monoclinic HfO2 in P21/c, S on O's site next to Sr on Hf's site, charge -1, spin 1/2, on the O site with 3 Hf at a mean 2.08 Å, about C1 symmetry, nucleus: O with 4 Hf at 2.14 to 2.29 Å, 2.91 Å from the atom with the most spin | HSE06 (remark: this charge is never the stable one) | p-projected spin magnetization within the atom's PAW sphere: 0.010 electrons
m-ZrO$_{2}$, silicon-on-zirconium substitution paired with a niobium-on-zirconium substitution, charge -1, spin 1, about C1 symmetry, nucleus: O with 3 Zr at 2.15 to 2.22 Å and 1 Nb at 2.30 Å, 2.3 Å from the atom with the most spin | HSE06 | p-projected spin magnetization within the atom's PAW sphere: 0.003 electrons
α-Al$_{2}$O$_{3}$, zinc-on-aluminum substitution paired with an yttrium-on-aluminum substitution, charge +2, spin 3/2, about C1 symmetry, nucleus: O with 4 Al at 1.88 to 2.04 Å, 2.45 Å from the atom with the most spin | HSE06 (remark: the ground state is unsure) | p-projected spin magnetization within the atom's PAW sphere: 0.131 electrons
wurtzite AlN in P6$_{3}$mc, zinc-on-aluminum substitution paired with a germanium-on-aluminum substitution, charge +1, spin 1/2, about C1 symmetry, nucleus: N with 3 Al at 1.90 Å and 1 Zn at 2.22 Å, with the most spin | HSE06 | p-projected spin magnetization within the atom's PAW sphere: 0.405 electrons